Crystal, Space group, Functional, Result
Pd₂Co₃CuSe₈, "R3m, no. 160", r²SCAN, σ_abs/V for a small spherical nanoparticle in water at λ = 400–700 nm 16 μm²/μm³; σ_abs/V for a small spherical nanoparticle in water at λ = 700–1350 nm 5.4 μm²/μm³
GaInLa₂, "P4/mmm, no. 123", r²SCAN, ΔEf -0.63 eV/atom
CaLa4Te5, I4/mmm, r2SCAN+rVV10, average Bader volume of Ca 15.1 Å^3; average Bader volume of La 24.8 Å^3; average Bader volume of Te 44.0 Å^3
NpLiNaS₃, "P2₁/m, no. 11", r²SCAN, electric field gradient Vzz at Na 0.25 ×10²¹ V/m²; EFG asymmetry parameter η at the Na site 0.85; abs(CQ) for Na 0.623 MHz; highest-frequency Na NQR line 0.347 MHz; electric field gradient Vzz at Li 0.067 ×10²¹ V/m²; EFG asymmetry parameter η at the Li site 0.10
AuAgF₆, "P312, no. 149", r2SCAN + spin-orbit coupling, energy separation of the spin-split valence bands 28 meV; conduction band spin-splitting energy 56 meV
Sn₂Ca₅P₆, "Pbam, no. 55", r²SCAN, pressure coefficient of the band gap dE_g/dP 21.6 meV/GPa; calculated volume deformation potential of the band gap aV -1.13 eV; calculated volume deformation potential of the minimum direct band gap 0.03 eV; bulk modulus 52.5 GPa
Pr₉Sb₅O₅, "P4/n, no. 85", r2SCAN+rVV10, shear modulus of elasticity 38.4 GPa; elastic modulus 98.9 GPa; Poisson's ratio σ 0.29; ρ_calc 6.63 g/cm3; bulk modulus 78.3 GPa; universal elastic anisotropy index 1.1
PuLiNaCl₆, "P3̄1c, no. 163", r2SCAN+rVV10, nearest-neighbour Li–Cl distance 2.56 Å; nearest-neighbour Pu–Cl distance 2.60 Å; nearest-neighbour Na–Cl distance 2.79 Å
C₁₀H₁₈CaO₅, "P1̄, no. 2", r2SCAN+rVV10 shifted to the HSE06 gap, RI at 589 nm (58° from the c axis) 1.56; RI at 589 nm (42° from the c axis) 1.59; refractive index n at 34° from [010] (λ = 589 nm) 1.61
WNb₂Si₆, "C222, no. 21", r²SCAN, 4d-projected local density of states at the Fermi level per eV per niobium atom 0.67; 5d-projected local density of states at the Fermi level per eV per tungsten atom 0.52; 3p-projected local density of states at the Fermi level per eV per silicon atom 0.074
C₁₂H₃₀N₈O₆Pt, "P1̄, no. 2", r2SCAN+rVV10 shifted to the HSE06 gap, n(0) 1.75; optical permittivity ε_opt 3.06; optical constant n at 589 nm 1.80; long-wavelength birefringence 0.365; birefringence Δn at 589 nm 0.452; V-number 17
Ba2Pd3InGa4, P-4m2, r²SCAN, electric field gradient Vzz at Ba 1.30 ×10²¹ V/m²; EFG asymmetry parameter η at the Ba site 0.71; abs(CQ) for Ba 7.43 MHz; highest-frequency Ba NQR line 4.02 MHz; electric field gradient Vzz at In -5.99 ×10²¹ V/m²; EFG asymmetry parameter η at the In site 0.00
PbAtF, "P4/nmm, no. 129", r2SCAN+rVV10 shifted to the HSE06 gap, ordinary refractive index at 589 nm 2.83; refractive index along the c axis at 589 nm 2.43
RaSi₆N₈, "Imm2, no. 44", r²SCAN, electron effective mass mn* (density of states) 1.9 m0; effective DOS Nc (T = 300 K) 6.4e+19 per cm³; energy distance from the lowest conduction band to the next 0.80 eV; hole effective mass 1.9 m0; mh* (DOS) 4.6 m0; 300 K effective density of valence-band states NV 2.5e+20 per cm³
C₈H₁₄I₂N₂, "Cmce, no. 64", r2SCAN+rVV10 shifted to the HSE06 gap, calculated optical absorption onset relative to Eg 0.03 eV; lowest photon energy with direct absorption coefficient α_dir ≥ 10 μm⁻¹ 2.37 eV; absorption coefficient at 589 nm from direct transitions 0.99 per μm; photovoltaic efficiency limit of a 0.5 μm film from direct optical transitions 21.6 %
AlInNi₄La₂, "P3̄m1, no. 164", r²SCAN, abs(CQ) for In 391 MHz; highest-frequency In NQR line 65.2 MHz; electric field gradient Vzz at Al 3.90 ×10²¹ V/m²; EFG asymmetry parameter η at the Al site 0.00; abs(CQ) for Al 13.8 MHz; highest-frequency Al NQR line 4.15 MHz